Crystal, Space group, Case, Method, Remark, E_form [eV per atom], expt.
Cu4ZnAl, C2/m, -, PBEsol+D3(BJ), doubtful: it includes the strain energy of another functional's geometry, -0.14, -
Nb4Ru3PtSi8, I-42m, -, DFT-PBEsol, -, -0.49, -
Co2GeSnZn2, "Amm2, #38", -, MACE-MPA-0 (machine-learned potential), -, -0.08, -
Co2GeIn, "Fm-3m, #225", -, DFT-HSE06, doubtful: it includes the strain energy of another functional's geometry, 0.15, -
Ge2Hf2NiPt, "R3m, #160", -, DFT (LDA), -, -0.88, -
Fe5Si, C2/m, spins ferromagnetic, DFT-PBEsol, -, -0.20, -
CoAgCu3, R3m, -, MACE-MPA-0 (machine-learned potential), -, 0.18, -
AlMn2Zn, "P4/mmm, #123", -, DFT-PBEsol, -, -0.05, -
Mg2Cu3ZnS6, P2/m, -, DFT-PBEsol, -, -0.63, -
MnNiO8S2, "P-3m1, #164", -, DFT-r2SCAN, -, -1.48, -
CuRuSr2Zn6, "C2/m, #12", -, WC, -, -0.09, -
Al4NPAs2, P3m1, -, DFT-HSE06, doubtful: it includes the strain energy of another functional's geometry, -0.58, -
CdSe3SnZn, "P3m1, #156", -, PET-OMat-S (machine-learned potential), -, -0.43, -
Cd8Ge, I4/mmm, -, PET-MAD-S 1.6 (machine-learned potential), -, 0.08, -
HfNiSi3, "Cmmm, #65", -, DFT-r2SCAN, -, -0.54, -
Hf6CSb, R-3, -, DFT-PBEsol, -, -0.39, -
AlCd2In3Se8, "R-3m, #166", -, DFT-HSE06, -, -0.72, -
AgTi2Zr2, "Cmmm, #65", -, optB88-vdW, doubtful: it includes the strain energy of another functional's geometry, 0.00, -
Al4CuNi, "P3m1, #156", -, optB88-vdW, doubtful: it includes the strain energy of another functional's geometry, -0.17, -
Ni3W4, "P6/mmm, #191", -, DFT-r2SCAN, -, 0.10, -
MoPd2Ti3, "P-3m1, #164", -, DFT-PBEsol, -, -0.44, -
cubic perovskite BaO3Si, -, -, WC, -, -2.63, BaO3Si (P212121): formation enthalpy = -1623.6 kJ/mol (298 K)
Cs2Ba2PAs, P4mm, -, PBEsol+D3(BJ), -, -0.76, -
BiGa3N4, "Pmm2, #25", -, PET-OMat-S (machine-learned potential), -, -0.05, -
Cu4InMg, "F-43m, #216", -, vdW-DF-cx, doubtful: it includes the strain energy of another functional's geometry, -0.12, -
Hf5Mo4, P-3m1, -, DFT-r2SCAN, -, -0.02, -
Br2Cl4Cs2Hf, "C2/m, #12", -, rSCAN, doubtful: it includes the strain energy of another functional's geometry, -2.20, -
Ca3NiN3, Cmcm, -, DFT-PBEsol, -, -0.68, -
La4PTe3, "R-3m, #166", -, DFT (LDA), doubtful: it includes the strain energy of another functional's geometry, -1.61, -
Nb3Ag4, I4/mmm, -, DFT-r2SCAN, -, 0.32, -
GePt5, "C2/m, #12", -, BEEF-vdW, doubtful: it includes the strain energy of another functional's geometry, -0.10, -
Nb2ReS8W, "Amm2, #38", -, DFT-HSE06, doubtful: it includes the strain energy of another functional's geometry, -0.96, -